DFT results

Crystal  Symmetry  Functional  Formation energy from the elements [eV atom⁻¹]
HfZrAu2Ge4  P4mm  r2SCAN  -0.4
WKTeO6  P-31c, #163  r2SCAN  -1.7